Computed values

clean Si(001)-2×1, gain peak (mostly the antisymmetric C-H stretch of CH3 bonded to Si) in the infrared difference spectrum (after less before, reacting groups only, field normal to the surface, 20 cm-1 line width) of the step SiH3CH3(g) → SiH2CH3* + H* (at the two atoms of one dimer (bare Si and bare Si)), 2.4 nm² cell
functional: r2SCAN+rVV10
remark: not checked against measurements; the product may have lower forms
IR intensity gained per cell (single-line equivalent at equal height): 2.9 km/mol

Ta(CH<sub>3</sub>)(NH<sub>3</sub>)Cl<sub>2</sub>* decomposition to Ta(NH<sub>3</sub>)Cl<sub>2</sub>* and CH<sub>3</sub>* over the N-terminated (10-11) facet of epsilon-TaN
functional: optB88-vdW//rev-vdW-DF2
remark: this method puts whole depositions too far uphill
reaction energy with each species adsorbed separately: -0.31 eV

wurtzite BeO, defect pair of an O vacancy defect and a H interstitial defect, charge +1, C3v symmetry, local vibrational mode: the 2nd highest of 2
functional: r2SCAN meta-GGA
remark: the H fills the vacancy; may lie within the host's longitudinal optical band
KE(defect H)/KE(mode): 0.65
largest single-atom fractional contribution to the mode kinetic energy among the 3 Be neighbors 1.78 Å away from the H of the defect: 0.04
squared amplitude of the normalized mass-weighted eigenvector on a Be atom 1.78 Å from the defect H, 2nd largest of 3 such values: 0.04
fraction of the mode's kinetic energy on a Be atom 1.78 Å from the defect's H atom (3rd largest fraction among 3 such atoms): 0.04
vibration angle of the defect's H atom with respect to the c-axis: 1 deg

pristine Mo(110), surface Mo atom (bonded to 10 Mo, and to 2 C and Co of the adsorbate; 0.2 Å above the adsorbate-free surface's top heavy atom; one of 3 alike) beside intact adsorbed CoCp2, θ = 0.89 nm⁻²
functional: r2SCAN on r2SCAN+rVV10 geometries
remark: partly dissociated, with a bond stretched by over 18%
Mo Bader charge (ground state): 0.36 e
Bader atomic charge q(Mo) in the core-hole final state, hole charge counted: -0.10 e
peak-to-peak variation of the initial-state molybdenum 3d5/2 shift among like atoms: 0.08 eV

adsorbed platinum cluster of 2 atoms on clean RuAl(110), minimum-energy piled-up or vertical arrangement
functional: DFT (PBEsol)
minimum Pt-Pt interatomic distance in the cluster: 2.32 Å
shortest distance to a surface Ru atom: 2.45 Å
cluster net charge from Bader analysis: -0.91 e
net Hirshfeld spin moment of the cluster: 0.0 μ_B
adhesion energy of the cluster to the support, without cluster relaxation energy (positive = attractive): 5.07 eV

RuSi (Pm-3m), in uniaxial strain normal to (110), lateral lattice held
functional: DFT (PBEsol)
remark: past the first instability in r2SCAN
true tensile stress σ at ε = 9%: 27.3 GPa
true tensile stress σ at ε = 12%: 32.3 GPa
true tensile stress σ at ε = 15%: 35.6 GPa
true tensile stress σ at ε = 18%: 37.5 GPa
true tensile stress σ at ε = 21%: 38.3 GPa
true tensile stress σ at ε = 24%: 38.4 GPa

TiSi<sub>2</sub> (Cmcm, orthorhombic), Cr diffusing interstitially, axes a < c < b
functional: PBEsol on r2SCAN geometries
Cr magnetic moment at the saddle point: 0.78 μ_B

conversion of the ring species cyclo[C(CHCH)CH(O)CHCHCH]* to cyclo[C(CHC)CH(O)CHCHCH]* with release of H* onto Rh(100)
functional: rev-vdW-DF2
remark: not checked against measurements
reaction energy with each species adsorbed separately: -0.02 eV

m-ZrO<sub>2</sub>, defect pair of Al at the Zr position and La at the Zr position, charge -1, spin 1/2, about C1 symmetry, nucleus: Al with 6 O at 1.86 to 2.16 Å, part of the defect, 1.88 Å from the atom with the most spin
functional: HSE06 hybrid DFT
remark: this charge is never the stable one
aluminum-27 nuclear quadrupole coupling eQV_zz/h: -3.85 MHz
asymmetry of the EFG tensor: 0.35
spin density integrated over the atom's Voronoi cell: -0.004 electrons
PAW-sphere s spin population of the atom: -0.001 electrons
atomic p spin population ρ<sub>p</sub> (PAW sphere): -0.002 electrons
d-orbital spin population in the atom's PAW sphere: -0.001 electrons

α-cristobalite SiO2(101) with 4.9 single silanols per nm², band of the Mo-N stretch of N bonded to C and Mo (mixed with the C-N stretch of N bonded to C and Mo; rock of CH3 bonded to C; one mode per cell) at the reacting site after the step O-H* + Mo(NtBu)2(NMe2)2 → O-Mo(NtBu)2(NMe2)* + HNMe2, 1.6 nm² cell
functional: rev-vdW-DF2
remark: not checked against measurements; the product may have lower forms
surface-normal component of the infrared intensity per cell: 5.5 km/mol

aqueous acid attack by H<sub>3</sub>O⁺ on cluster-modeled GeO (Ge(OH)-OGeOH) with hydrolytic Ge-O bond rupture, 3 extra explicit H2O, [etchant] = 1 M, associative pathway
functional: PBE0-D3(BJ)/SMD//B3LYP-D4
remark: this method missed its lab check
Gibbs free energy of activation ΔG‡ at 25 °C for the greatest climb from the reactants or any previously reached minimum: 37.0 kJ mol⁻¹
base-10 logarithm of the per-bond Eyring rate in s⁻¹ at 25 °C and an etchant concentration of 1 mol L⁻¹: 6.3

GaP, defect pair of Si at the Ga position and a Ga vacancy defect, charge -2, atom: Si with 4 P at 2.22 to 2.30 Å, part of the defect
functional: HSE06 ΔSCF on r2SCAN geometries
remark: such values missed their lab check; one k-point can split like atoms by about 0.3 eV; the frozen core may make Si's shifts 10 to 20% too large
Si 2p XPS chemical shift vs. Si on the Ga site (q = +1): -1.07 eV

adsorbed manganese cluster of 6 atoms on clean TaC(100), adsorbed without reacting with the surface
functional: r2SCAN+rVV10
remark: this method missed its lab check
relative energy of the upright or heaped isomer with respect to the flat-lying isomer: 0.32 eV

amorphous phase of ZnSnO<sub>3</sub>, over an ensemble of 5 cells of 105 atoms
functional: r2SCAN on r2SCAN+rVV10 geometries
remark: a learned potential made the glass
theoretical median E<sub>g</sub>(Γ), incl. tail states: 1.27 eV

Ru(0001) + 1/4 ML O (hcp hollows, 2×2), band of the symmetric C-H stretch of CH3 bonded to Ru (one mode per cell) at the reacting site after the step Pt(MeCp)Me3 → Pt(MeCp)Me2* + Me*, simulation cell of 1.0 nm²
functional: rev-vdW-DF2
remark: not checked against measurements; the product may have lower forms
surface-normal component of the infrared intensity per cell: 4.0 km/mol

Cu<sub>2</sub>O(111) at zero adsorbate coverage, reaction CuCl(CO)* + CO(g) → CuCl(CO)2* at a top Cu atom (originally bonded to 1 O), cell area 1.24 nm²
functional: r2SCAN+rVV10
remark: not checked against measurements; a state may be metastable; its electronic state is in doubt
energy change on ligand uptake: -0.94 eV

rhombohedral perovskite LaAlO<sub>3</sub>, Sn at the Al position, ground-state structure at each charge state q
functional: r2SCAN meta-GGA
remark: rough, as the host's stress is far from linear; one charge would lose its carrier to a band; not checked against measurements
pressure dependence of the (+1/-1) level above E<sub>V</sub>, d(E<sub>T</sub> − E<sub>V</sub>)/dP: 30 meV/GPa
pressure coefficient of the (+1/-1) transition level relative to the conduction band, as depth below the CBM: -36 meV/GPa

HfZrO4 (Pc), F on O's site next to Ti on Hf's site, polar orthorhombic phase, Hf and Zr in alternate (001) planes, charge 0, spin 1/2, on the O site with 2 Hf and 1 Zr at a mean 2.11 Å, about C1 symmetry, nucleus: Ti with 6 O at 2.02 to 2.43 Å and 1 F at 2.15 Å, part of the defect and with the most spin
functional: PBEsol on HSE06 geometries
remark: transition-metal guests' couplings missed their lab check; much of the isotropic part may be the PAW potential's error; the orbital term is left out, and may be large
⁴⁷Ti isotropic hyperfine coupling constant: 35.4 MHz

amorphous-phase AlOF, ligand transfer F* + BBr3 → Br* + BFBr2, which hands Br to a top Al atom (originally bonded to 4 F and 2 O), cell area 1.39 nm²
functional: rev-vdW-DF2//r2SCAN+rVV10
remark: not checked against measurements; one site of one small amorphous model; the starting site has a lower form
initial-state adsorption energy E<sub>ads</sub> (negative values indicate binding): -0.37 eV
reaction energy from the separated reactants to the separated products: -0.28 eV
reaction energy with products still adsorbed, relative to the separated reactants: 0.21 eV

amorphous mixed oxide of indium, gallium and zinc in the atomic proportions 1:2:1, Ga atom (bonded to 4 O; 3.15 Å from the defect) at interstitial H (charge +1; as a hydroxyl; nearest metals Ga at 2.3 Å, Ga at 2.6 Å, In at 2.7 Å, Ga at 2.8 Å and In at 3.0 Å)
functional: HSE06 on r2SCAN geometries
remark: such values missed their lab check; a learned potential made the glass; the sign means little, as η is near 1
quadrupole interaction constant C_Q of the ⁷¹Ga nucleus: -18.0 MHz

reduced-density amorphous InGaZnO<sub>4</sub> (ρ = 4.75 g cm⁻³), O atom (neighbours Ga at 1.90 Å (which has 4 O), In at 2.02 Å (4 O), In at 2.07 Å (5 O)), quenched structure 8, no defects, broadening of 1 eV, energy axis shifted so the ZnO peak matches experiment
functional: LAK with a full core hole on r2SCAN geometries
remark: not checked against measurements; a learned potential made the glass
O K-edge XANES peak height (absolute cross section, peak 1 of 4): 0.84 Mb
σ<sub>abs</sub> at O K-edge peak 2 of 4: 0.90 Mb
O K-edge NEXAFS cross section at the 3rd of 4 maxima: 0.47 Mb
oxygen K-edge X-ray absorption cross section at peak 4 of 4: 0.48 Mb

tetragonal SrTiO<sub>3</sub> (I4/mcm, tetragonal), W at the Ti position, charge +1, spin 1/2, about C1 symmetry, nucleus: O with 1 W at 1.94 Å, 1 Ti at 2.01 Å and 2 Sr at 2.72 to 2.74 Å, 1.94 Å from the atom with the most spin
functional: r2SCAN on HSE06 geometries
remark: some of the distortion may be the host's own
¹⁷O C<sub>Q</sub>: -1.26 MHz
spin density integrated over the atom's Voronoi cell: 0.025 electrons

clean monoclinic HfO<sub>2</sub>(001) surface, surface Hf atom (bonded to 6 O, and to Cl of the adsorbate; 1.1 Å below the adsorbate-free surface's top heavy atom) beside intact adsorbed BCl3, θ = 0.95 nm⁻²
functional: PBEsol ΔSCF on r2SCAN+rVV10 geometries
remark: its lab check passed, but had no case like this; the surface is metastable, as it has a lower form; at best metastable, as a reacted form is lower; a bond of the surface opens; less sure for a transition metal in a compound
Hf 4f7/2 binding energy shift relative to the substrate peak: -0.25 eV

Ga<sub>2</sub>O<sub>3</sub> (amorphous), O atom (bonded to 3 Ga; 2.62 Å from the defect) at an O vacancy holding two H (charge 0; as two H on metals; the missing O was bonded to 3 Ga; nearest metals Ga at 1.7 Å, Ga at 2.1 Å, Ga at 2.9 Å, Ga at 3.2 Å and Ga at 3.5 Å)
functional: HSE06 on r2SCAN geometries
remark: such values missed their lab check; a learned potential made the glass
C_Q(¹⁷O): 5.61 MHz